{"compound": "LiScNiGe", "space_group": "#216", "system": "using the LiScNiSi cell parameters", "method": "mBEEF", "magnetic moment per atom [μ_B/atom]": 0.00}
{"compound": "Co₂Al₂GaSi", "space_group": "#74", "method": "r2SCAN", "magnetic moment per atom [μ_B/atom]": 0.04}